Calculated properties

W2C in P-31m, dissolved Re, rich limits set by the pure elements or spontaneous vacancies, ignoring other compounds by RPBE on r²SCAN geometries (remark: the same calculation in r2SCAN missed its lab check) -> W-rich equilibrium activation enthalpy of diffusion via V_W, with its most stable site as the zero of energy 3.88 eV, equilibrium activation energy Q for diffusion via W vacancies in the C-rich limit, measured from its lowest-energy site 3.82 eV